near-interface V_N–F defect in the Al2SiO5/GaN(0001) stack, at a depth of 1.5 Å in GaN, measured from interface 1 between its Ga face (0001) and Al2SiO5 by DFT-HSE06 (remark: one site in one model; the defect moves or rebonds away from this site; not checked against measurements) -> binding energy of F relative to a free F atom (positive if bound), charge state +1 before and after binding 3.41 eV
Si_2Ge≡Ge• dangling bond with added F, near the SiO2/relaxed Si0.5Ge0.5(001) interface, 0.9 Å from interface 1 on the Si0.5Ge0.5 side by DFT-r2SCAN (remark: one site in one model; the site was built around H, so may be tight; a lower structure may be missing; not checked against measurements) -> binding energy of F relative to a free F atom (positive if bound), charge state 0 before and after binding 5.02 eV, F binding energy Eb (free-atom reference, EF at the Si0.5Ge0.5 VBM, positive = bound) 5.02 eV, energy released on binding a free F atom with the Fermi level in the middle of the Si0.5Ge0.5 band gap 4.81 eV, energy gain on capture of a neutral F atom from vacuum (Fermi level at the Si0.5Ge0.5 conduction-band minimum, positive if exothermic) 4.51 eV
Si dangling bond backed by N_2O, with added F, in the interface region of Si2N2O on a Si(001) substrate, z = 3.5 Å into amorphous Si2N2O, with z = 0 at interface 1 by DFT-r2SCAN (remark: one site in one model; the site was built around H, so may be tight; a lower structure may be missing; not checked against measurements) -> binding energy of F relative to a free F atom (positive if bound), charge state 0 before and after binding 6.75 eV, dissociation energy to release a free F atom with the Fermi level at the VBM of Si (positive if bound) 6.75 eV, energy gained on binding a free fluorine atom when the Fermi level lies at silicon mid-gap 6.75 eV, BE relative to gas-phase atomic F (EC − EF = 0 in Si, positive = favorable binding) 6.75 eV
near-interface V_O–F defect in the Al2O3/GaN(0001) stack, 2.7 Å inside the a-Al2O3 layer, measured from interface 1 with the Ga-face (0001) of GaN by DFT-HSE06 (remark: one site in one model; the carrier is trapped on other atoms nearby; not checked against measurements) -> binding energy of F relative to a free F atom (positive if bound), charge state +1 before and after binding 6.36 eV